Computed values

Crystal, Space group, Case, Method, Remark, Formation energy per atom [eV atom⁻¹]
Ti2CrCo, P4/mmm, -, HSE06, doubtful: it includes the strain energy of another functional's geometry, 0.2
InAgSeS, P3m1, superlattice with a 3 + 3 repeat, PBEsol, -, -0.4
Sr2La2CoRh, C2/m, 2 + 2 superlattice, HSE06, -, -0.1
CsLaCdS3, Cmcm, -, AM05, doubtful: it includes the strain energy of another functional's geometry, -1.6